Computed values

Formula & Symmetry & Case & expt. & Method & E$_{vac}$ − E$_{F}$ [eV] \\
\hline
(001)-oriented orthorhombic La1 O4 Y2 surface & Cmcm, no. 63 & - & - & r²SCAN & 3.04 \\
(111)-oriented tetragonal Ge2 Nb1 Zr2 surface & P4/mbm, no. 127 & - & - & r²SCAN & 4.11 \\
(11-20)-oriented rhombohedral Os1 Re3 Zr2 surface & R-3, no. 148 & - & - & r²SCAN & 3.93 \\
(112)-oriented tetragonal Ir1 Pt3 V2 W2 surface & I-4m2, no. 119 & - & - & r²SCAN & 4.69 \\
(30-32)-oriented hexagonal Be7 Os5 Sm6 surface & P6$_{3}$/mcm, no. 193 & - & - & r²SCAN & 3.15 \\
(01-11)-oriented trigonal Al3 Cu2 Ni1 surface & P-3m1, no. 164 & no spin & - & r²SCAN & 4.56 \\
(001)-oriented tetragonal Li1 Na2 Pd2 surface & I4/mmm, no. 139 & - & - & r²SCAN & 2.68 \\
(0001)-oriented hexagonal Al3 Cu1 Y2 surface & P6$_{3}$/mmc, no. 194 & - & - & r²SCAN & 2.92 \\
(001)-oriented monoclinic Al7 Pt4 Y3 surface & C2/m, no. 12 & - & - & r²SCAN & 4.11 \\
(11-1)-oriented monoclinic Al9 Co3 Sc2 surface & C2/c, no. 15 & no spin & - & r²SCAN & 4.08 \\
(10-13)-oriented hexagonal Pd3 Ti1 surface & P6$_{3}$/mmc, no. 194 & - & - & r²SCAN & 4.60 \\
(116)-oriented tetragonal B2 Co2 Dy1 surface & I4/mmm, no. 139 & no spin & - & r²SCAN & 3.72 \\
(103)-oriented tetragonal Ac2 N1 Te1 surface & P4/nmm, no. 129 & - & - & GGA-PBEsol & 2.46 \\
(112)-oriented tetragonal Cu2 Ni1 Si1 surface & I-4m2, no. 119 & no spin & - & r²SCAN & 4.96 \\
TaCoB3 & Cmcm & (101) surface, no spin & - & r²SCAN & 4.67 \\
LiMnPd2 & Fm-3m & (110) surface & - & r²SCAN & 4.03 \\
(10-10)-oriented rhombohedral Pt4 Zr3 surface & R-3, no. 148 & - & - & r²SCAN & 3.79 \\
(310)-oriented cubic B1 La3 Sb1 surface & Pm-3m, no. 221 & - & - & r²SCAN & 2.51 \\
(110)-oriented cubic Cu1 Pd2 Sb1 surface & Fm-3m, no. 225 & - & - & r²SCAN & 4.73 \\
(101)-oriented tetragonal Fe3 Sc2 Si5 surface & P4/mnc, no. 128 & - & - & r²SCAN & 4.03 \\
(110)-oriented L21 MnCo$_{2}$As surface & - & - & - & r²SCAN & 4.44 \\
tetragonal ZrP$_{2}$ (zirconium diphosphide) & I4/mcm, no. 140 & (101) facet & - & r²SCAN & 4.67 \\
(123)-oriented orthorhombic Ga8 Pt3 Tm3 surface & Immm, no. 71 & - & - & r²SCAN & 4.26 \\
(310)-oriented monoclinic Hf6 N12 Sc1 Zr3 surface & P2/m, no. 10 & - & - & DFT-LDA & 3.02 \\
(100)-oriented orthorhombic B2 Mn1 Th1 surface & Pnma, no. 62 & - & - & r²SCAN & 3.68 \\
purple plague (AuAl2) & Fm-3m & (111) surface & - & GGA-PBEsol & 4.46 \\
cubic Mn$_{3}$GaN (manganese gallium nitride) & Pm-3m, no. 221 & (310) facet & - & r²SCAN & 3.97 \\
WSi2 & Fddd & (011) surface & WSi2 (I4/mmm): work function = 4.62 eV & r²SCAN & 4.59 \\
(21-30)-oriented NiAs-type PtSb surface & P6$_{3}$/mmc, no. 194 & - & - & r²SCAN & 4.71 \\
θ-CuAl2 & I4/mcm & (101) surface & - & GGA-PBEsol & 4.56 \\
(001)-oriented tetragonal Ge2 Rh2 Tm1 surface & I4/mmm, no. 139 & another cut & - & r²SCAN & 2.89 \\
(10-10)-oriented hexagonal Ir6 W1 surface & P6$_{3}$/m, no. 176 & - & - & r²SCAN & 5.03 \\